| compound | symmetry | system | functional | remark | net spin moment [Bohr magnetons per atom] |
|---|---|---|---|---|---|
| trirutile nickel tantalate(001) surface | - | 13.5 Å thick film | HSEsol | - | 0.22 |
| FePt2 | - | (10-10) film, about 13 Å thick, with Ru for the outermost Fe | PBEsol | - | 0.80 |
| monoclinic ZnPt3Ti2(100) surface | C2/m, No. 12 | 12.3 Å thick film | HSE12 | - | 0.12 |
| HfVBi | I4/mmm | - | r²SCAN | - | 0.27 |
| cubic RuMnCrAs | F-43m, No. 216 | - | BEEF-vdW | - | 1.58 |
| tetragonal Al2VTi(110) surface | P4/mmm, No. 123 | 5.8 Å thick film | LDA | - | 0.10 |
| cubic Co4RuZr | F-43m, No. 216 | - | r²SCAN | - | 1.29 |
| GdOs2 | P63/mmc | (10-10) surface, 4.6 Å film | PBEsol | - | 2.30 |
| CoPtNi2 | I4/mmm | (100) surface, 9.0 Å film | optB88-vdW | - | 0.90 |
| tetragonal NiPt3Fe4 | P4/mmm, No. 123 | - | PBEsol+SOC | - | 1.59 |
| tetragonal Ag2Pt9Ni3Ir2 | I4/mmm, No. 139 | - | PBEsol | doubtful | 0.16 |
| cubic MnZrSr2O6 | Fm-3m, No. 225 | - | DD-RSH-CAM | not the ground state | 0.30 |